DFT results

the reaction Zn(C2H5)2F* → Zn(C2H5)F* + C2H5* on Ru(0001) was studied in r2SCAN+rVV10//rev-vdW-DF2 (remark: the same calculation in rev-vdW-DF2 missed its lab check), where its forward activation barrier from the adsorbed reactant equals 0.06 eV.

AlHCl(ads) → AlH(ads) + Cl(ads) on the Mo(110) surface was studied in rev-vdW-DF2 (remark: this method missed its lab check; further bonds break past the saddle), where its forward activation barrier from the adsorbed reactant equals 0.34 eV.